- InGaZnO4 [P2/m], interstitial H next to interstitial O, Ga and Zn ordered in rows, charge +1, on the O site with 1 Ga at 1.94 Å and 3 In at 2.21 to 2.23 Å, atom: Zn with 4 O at 1.91 to 1.99 Å, 3.6 Å from the defect: PBEsol ΔSCF on r²SCAN geometries (remark: such values missed their lab check, which had only other elements) binding-energy shift of the Zn 2p photoemission peak from its position in the defect-free material 0.58 eV